1. an extra Ni atom in amorphous SiO2 with one OH group to six Si, charge +2, Fermi level at mid-gap, mean over cells' lowest sites: r2SCAN (remark: not checked against measurements; the glass is a bond-switching model) solution energy with respect to elemental bulk Ni 3.29 eV, solution energy referenced to the isolated Ni atom -1.30 eV
2. AlTi2C [P63/mmc, no. 194], point defect W_Ti: PBEsol on r2SCAN geometries (remark: not checked against measurements) W impurity formation energy, referenced to bulk W and bulk Ti 0.60 eV
3. TiSi [Pnma], Au on Si's site: r2SCAN (remark: not checked against measurements) Au impurity formation energy, referenced to bulk Au and bulk Si 1.53 eV
4. Co_i in amorphous TiSi2O6, charge +3, Fermi level at mid-gap, mean over cells' lowest sites: PBEsol on r2SCAN geometries (remark: not checked against measurements; a learned potential made the glass) solution energy with respect to elemental bulk Co 2.98 eV, solution energy referenced to the isolated Co atom -2.85 eV
5. HfC [Fm-3m, no. 225], point defect Rh_i: PBEsol on r2SCAN geometries (remark: not checked against measurements; it pushes an atom of C off its site) Rh defect formation energy (reference: elemental bulk Rh) 7.24 eV
6. TiN [Fm-3m, no. 225], point defect In_N: PBEsol on r2SCAN geometries (remark: not checked against measurements) solution energy of In relative to bulk In and N2 11.10 eV
7. interstitial Sc in fluorinated silica glass (SiOF) containing 7% F, charge +3, Fermi level at mid-gap, mean over cells' lowest sites: r2SCAN+rVV10 on r2SCAN geometries (remark: not checked against measurements; the glass is a bond-switching model) solution energy with respect to elemental bulk Sc 1.79 eV, solution energy referenced to the isolated Sc atom -2.41 eV
8. TaN [P-62m, no. 189], point defect He_i, most stable site, He taken from He gas: RPBE on rescaled r2SCAN geometries (remark: not checked against measurements) dissolution energy neglecting zero-point vibrations 5.04 eV, solution energy E_sol with r²SCAN ZPE 5.14 eV
9. Ti2N [P42/mnm, no. 136], Cl bound to the Ti vacancy, Cl next to 5 Ti and 4 N, including the vacancy's formation, Cl taken from Cl2 gas, removed Ti referred to the pure element: RPBE on rescaled r2SCAN geometries (remark: not checked against measurements) dissolution energy neglecting zero-point vibrations 3.14 eV, solution energy E_sol with r²SCAN ZPE 3.18 eV
10. Nb2N [P-31m], Zn on N's site, the lowest of the inequivalent sites, rich limits set by the pure elements or spontaneous vacancies, ignoring other compounds: RPBE on r2SCAN geometries (remark: not checked against measurements) solution energy of Zn under Nb-rich conditions, relative to bulk Zn 3.32 eV, solution energy of Zn under N-rich conditions, relative to bulk Zn 5.76 eV
11. NbSi2 [P6222, no. 180], point defect Ti_i: r2SCAN (remark: not checked against measurements) Ti defect formation energy (reference: elemental bulk Ti) 3.75 eV
12. Ti [P63/mmc], interstitial P, most stable site, P next to 6 Ti, P taken from PH3 with release of H2: r2SCAN (remark: not checked against measurements) dissolution energy neglecting zero-point vibrations -1.14 eV, E_sol (with ZPE) -1.31 eV
13. IrSi [Pnma], Os on Si's site, rich limits set by the pure elements or spontaneous vacancies, ignoring other compounds: r2SCAN (remark: not checked against measurements) solution energy of Os under Ir-rich conditions, relative to bulk Os 2.46 eV, solution energy of Os under Si-rich conditions, relative to bulk Os 3.92 eV
14. amorphous LaAlO3, one Kr atom, at one cell's lowest site, centred 1.92 Å from the nearest atom of the undisturbed glass, closest contact Kr to O 2.87 Å: r2SCAN+rVV10 (remark: not checked against measurements; a learned potential made the glass; bonds of the glass change) solution energy E_sol (gas-phase reference, negative = bound) 1.03 eV, solution-energy zero-point correction ΔE_ZPE 0.02 eV
15. Ti5Si3 [P63/mcm], Os on Ti's site, the lowest of the inequivalent sites, rich limits set by the pure elements or spontaneous vacancies, ignoring other compounds: PBEsol on r2SCAN geometries (remark: not checked against measurements) solution energy of Os under Ti-rich conditions, relative to bulk Os 0.21 eV, solution energy of Os under Si-rich conditions, relative to bulk Os -1.13 eV
16. extra lanthanum atom in porous organosilicate glass (SiCOH) with a 2:3 methyl-to-Si ratio, charge +1, Fermi level at mid-gap, mean over cells' lowest sites: r2SCAN+rVV10 on r2SCAN geometries (remark: not checked against measurements; the glass is a bond-switching model) solution energy with respect to elemental bulk La -0.87 eV, solution energy referenced to the isolated La atom -5.08 eV
17. Al3Sc [Pm-3m], Sb on Al's site, rich limits set by the pure elements or spontaneous vacancies, ignoring other compounds: optB86b-vdW on r2SCAN geometries (remark: not checked against measurements) solution energy of Sb under Al-rich conditions, relative to bulk Sb 0.86 eV, solution energy of Sb under Sc-rich conditions, relative to bulk Sb 0.22 eV
18. AlRh [Pm-3m, no. 221], point defect Sn_Rh: RPBE on r2SCAN geometries (remark: not checked against measurements; may not be converged with the cell's size) Sn impurity formation energy, referenced to bulk Sn and bulk Rh 4.71 eV
19. AlTiN2 [I41/amd, no. 141], point defect Ga_Al, an ordered alloy: PBEsol on r2SCAN geometries (remark: not checked against measurements) Ga impurity formation energy, referenced to bulk Ga and bulk Al 2.68 eV
20. Ni2Al3 [P-3m1], V on Ni's site: r2SCAN (remark: not checked against measurements) V impurity formation energy, referenced to bulk V and bulk Ni 2.69 eV
21. RhSi [Pnma, no. 62], P bound to the Rh vacancy, P next to 5 Rh and 3 Si, one Si atom moved from its own site to a site of Rh, including the vacancy's formation, P taken from P2 gas, removed Rh referred to the pure element: r2SCAN (remark: not checked against measurements) dissolution energy neglecting zero-point vibrations 2.16 eV, E_sol (with ZPE) 2.20 eV
22. AlMo3 [Pm-3n, no. 223], point defect Ti_Mo: r2SCAN (remark: not checked against measurements) Ti impurity formation energy, referenced to bulk Ti and bulk Mo -0.42 eV
23. In_i in amorphous Ta3N5, charge +1, Fermi level at mid-gap, mean over cells' lowest sites: DD-PBE0 on r2SCAN geometries (remark: not checked against measurements; a learned potential made the glass; charge or spin leaves the guest in some cells) solution energy referenced to the isolated In atom -2.54 eV
24. ZrB2 [P6/mmm, no. 191], point defect Ag_i: PBEsol on r2SCAN geometries (remark: not checked against measurements; may not be converged with the cell's size; it pushes an atom of B off its site) Ag defect formation energy (reference: elemental bulk Ag) 9.62 eV